- Th diffusion along the Σ9 (221)[1-10] symmetric tilt grain boundary in fcc Ir: RPBE (remark: the same calculation in r2SCAN missed its lab check) energy of the substitutional Th above the most stable state of Th there 0.98 eV, energy of the pair of substitutional Th and a vacancy on Ir sites above the most stable state of Th there 0.00 eV